crystal, space group, method, result
Rb2AgF5, No. 123, r²SCAN, root-mean-square displacement of Rb along one axis at 298 K 0.171 Å; root-mean-square displacement of Ag along one axis at 298 K 0.108 Å; root-mean-square displacement of F along one axis at 298 K 0.166 Å
Ca3V2Si3O12, No. 2, r2SCAN+U, root-mean-square displacement of Ca along one axis at 298 K 0.074 Å; root-mean-square displacement of V along one axis at 298 K 0.057 Å; root-mean-square displacement of Si along one axis at 298 K 0.057 Å; root-mean-square displacement of O along one axis at 298 K 0.071 Å
BaLu2O4, No. 62, r²SCAN, root-mean-square displacement of Ba along one axis at 298 K 0.076 Å; root-mean-square displacement of Lu along one axis at 298 K 0.064 Å; root-mean-square displacement of O along one axis at 298 K 0.078 Å
cesium enneachlorodithallate(III), No. 167, r2SCAN+rVV10, root-mean-square displacement of Cs along one axis at 298 K 0.166 Å; root-mean-square displacement of Tl along one axis at 298 K 0.140 Å; root-mean-square displacement of Cl along one axis at 298 K 0.164 Å
SrCr4Se8, No. 166, r2SCAN+rVV10, root-mean-square displacement of Sr along one axis at 298 K 0.128 Å; root-mean-square displacement of Cr along one axis at 298 K 0.108 Å; root-mean-square displacement of Se along one axis at 298 K 0.107 Å
Ho6Zn23, No. 225, r²SCAN, root-mean-square displacement of Ho along one axis at 298 K 0.084 Å; root-mean-square displacement of Zn along one axis at 298 K 0.094 Å
HgCd3S4, No. 215, r2SCAN+rVV10, root-mean-square displacement of Hg along one axis at 298 K 0.178 Å; root-mean-square displacement of Cd along one axis at 298 K 0.148 Å; root-mean-square displacement of S along one axis at 298 K 0.134 Å
ZnSnSb2, I-42d, r2SCAN+rVV10, root-mean-square displacement of Zn along one axis at 298 K 0.126 Å; root-mean-square displacement of Sn along one axis at 298 K 0.112 Å; root-mean-square displacement of Sb along one axis at 298 K 0.110 Å
L21 Ru2MnGa, -, r²SCAN, root-mean-square displacement of Ru along one axis at 298 K 0.058 Å; root-mean-square displacement of Mn along one axis at 298 K 0.059 Å; root-mean-square displacement of Ga along one axis at 298 K 0.064 Å
PtCr2O6, No. 58, r2SCAN+U, root-mean-square displacement of Pt along one axis at 298 K 0.050 Å; root-mean-square displacement of Cr along one axis at 298 K 0.057 Å; root-mean-square displacement of O along one axis at 298 K 0.068 Å
KScO2, No. 166, r²SCAN, root-mean-square displacement of K along one axis at 298 K 0.095 Å; root-mean-square displacement of Sc along one axis at 298 K 0.065 Å; root-mean-square displacement of O along one axis at 298 K 0.074 Å
BaSrTa2O7, No. 71, r²SCAN, root-mean-square displacement of Ba along one axis at 298 K 0.089 Å; root-mean-square displacement of Sr along one axis at 298 K 0.083 Å; root-mean-square displacement of Ta along one axis at 298 K 0.058 Å; root-mean-square displacement of O along one axis at 298 K 0.087 Å
IrS2, Pnma, r²SCAN, root-mean-square displacement of Ir along one axis at 298 K 0.051 Å; root-mean-square displacement of S along one axis at 298 K 0.061 Å
Ca(H2PO4)2·H2O, No. 2, r2SCAN+rVV10, root-mean-square displacement of Ca along one axis at 298 K 0.097 Å; root-mean-square displacement of H along one axis at 298 K 0.171 Å; root-mean-square displacement of P along one axis at 298 K 0.099 Å; root-mean-square displacement of O along one axis at 298 K 0.130 Å
In2AsP, I-42d, r2SCAN+rVV10, root-mean-square displacement of In along one axis at 298 K 0.107 Å; root-mean-square displacement of As along one axis at 298 K 0.100 Å; root-mean-square displacement of P along one axis at 298 K 0.099 Å
hafnium metal, No. 194, r²SCAN, root-mean-square displacement of Hf along one axis at 298 K 0.078 Å